DFT results

Compound; Symmetry; System; Method; Remark; Result
barium trimolybdate; P21/c, monoclinic; substitutional C on the O site, Wyckoff 4e, x = 0.37, y = 0.12, z = 0.11; DD-RSH-CAM; -; "(4+/3+) CTL above the VBM 3.37 eV; (4+/3+) CTL below the CBM 1.57 eV; (+/2-) CTL above the VBM 4.23 eV; (+/2-) CTL below the CBM 0.72 eV"
GeSb4S7; P21/m, monoclinic; Sb-on-Ge antisite defect; r2SCAN+rVV10 with HSE06 band edges; -; "(+/-) CTL above the VBM 1.46 eV; (+/-) CTL below the CBM 0.17 eV"
zinc-blende indium phosphide; -; O–S defect pair (O(P)–S(P)); hybrid DFT (HSE06); the host may rearrange around O_P–S_P(0); "(2+/0) CTL above the VBM 0.90 eV; (2+/0) CTL below the CBM 0.45 eV"
α-quartz SiO2; P3221; B on Si's site next to interstitial Cu; PBE0; -; (+/0) CTL above the VBM 3.08 eV
Cu2P7; C2/m, monoclinic; substitutional N on the P site, Wyckoff 8j, x = 0.12, y = 0.34, z = 0.17; r2SCAN with HSE06 band edges; -; "(0/-) CTL above the VBM 1.19 eV; (0/-) CTL below the CBM 0.10 eV"
C-type yttrium oxide; -; vacancy–H defect pair (V(O)–H(i)); PBE0; the atom fills the vacancy; "(3+/+) CTL above the VBM 2.33 eV; (+/-) CTL above the VBM 5.26 eV"
CdGaSbS; R3m, rhombohedral; substitutional N on the S site; DD-RSH-CAM; -; "(0/-) CTL above the VBM 0.03 eV; (0/-) CTL below the CBM 0.99 eV"
Sr2ZnP2; Cmc21; P vacancy, site 4a at 0 0.44 0.8; DD-RSH-CAM; further charges may be stable; "(2+/+) CTL above the VBM 0.60 eV; (2+/+) CTL below the CBM 1.07 eV; (+/0) CTL above the VBM 1.33 eV; (+/0) CTL below the CBM 0.34 eV; (0/-) CTL above the VBM 1.57 eV; (0/-) CTL below the CBM 0.10 eV"